Calculated properties

1. Ti3B2O (No. 12): DFT-PBEsol N(E) within ~0.4 eV of EF 0.293 states/eV per atom, shear modulus (VRH average) 116.7 GPa, aggregate Young's modulus Y (VRH) 295.0 GPa, polycrystalline Poisson's ratio ν (Hill average) 0.264, polycrystalline longitudinal elastic wave velocity vl 8.734 km/s, S-wave velocity of the polycrystalline material 4.949 km/s
2. HfGeSn2Se8 (No. 2): DFT-r2SCAN (remark: doubtful: the average over energy may be far from the value at the Fermi level itself, and can even change the other way) N(E) within ~0.4 eV of EF 0.368 states/eV per atom
3. Co3CrSb4 (No. 164), ↑↑↓: DFT (LDA) N(E) within ~0.4 eV of EF 0.769 states/eV per atom, spin polarization near EF 0.51 %, maximum atom-resolved spin moment 2.477 μ_B, total energy with respect to the solution started from parallel spins 101.4 meV per Cr atom
4. ordered Hf0.5Ti0.5VGe (No. 63): DFT-PBEsol N(E) within ~0.4 eV of EF 0.623 states/eV per atom, energy relative to the I4mm ordering 2.100 meV per atom